Crystal & Space group & Method & Result \\
\hline
InGa2Te4 & I-42m, no. 121 & r²SCAN+rVV10 & mean Bader basin volume (In) 24.6 Å³; mean Bader basin volume (Ga) 19.9 Å³; mean Bader basin volume (Te) 41.2 Å³ \\
Rb4AuH3 & Pmmm, no. 47 & r²SCAN+rVV10 & mean Bader basin volume (Rb) 31.9 Å³; mean Bader basin volume (Au) 46.8 Å³; mean Bader basin volume (H) 24.0 Å³ \\
Ba4As & Fdd2 & r²SCAN+rVV10 & mean Bader basin volume (Ba) 55.3 Å³; mean Bader basin volume (As) 50.9 Å³ \\
Fr3Sb2Cl9 & P-3m1, no. 164 & r²SCAN+rVV10 & mean Bader basin volume (Fr) 42.4 Å³; mean Bader basin volume (Sb) 18.2 Å³; mean Bader basin volume (Cl) 32.9 Å³ \\